Calculated properties

crystal & case & method & remark & result \\
\hline
hexagonal GaN & ruthenium-on-gallium substitution, charge -1, spin 2, about Cs symmetry, nucleus: Ru with 4 N at 2.13 to 2.16 Å, part of the defect and with the most spin & DD-PBE0 on HSE06 geometries & not checked against measurements; the ground state is unsure & quadrupole coupling eQVzz/h of ¹⁰¹Ru 226 MHz \\
baddeleyite (ZrO$_{2}$) & ruthenium-on-zirconium substitution, charge +1, spin 3/2, about C1 symmetry, nucleus: Ru with 6 O at 1.87 to 2.06 Å, part of the defect and with the most spin & HSE06 hybrid DFT & not checked against measurements & quadrupole coupling eQVzz/h of ¹⁰¹Ru 59.2 MHz; field-gradient asymmetry η 0.14 \\